Calculated properties

Formula, Space group, Theory, Average distance from the Sc site to its 8 nearest neighbors [Å]
monoclinic LuScTa2O8, C2, r2SCAN, 2.259
Sc2TlO4F, C2/m, PBEsol, 2.259
monoclinic ScBS3, C2/m, r2SCAN, 2.749
monoclinic Sc2AgF8, C2/m, r2SCAN, 2.157
ScTaO4, C2/c, r2SCAN, 2.243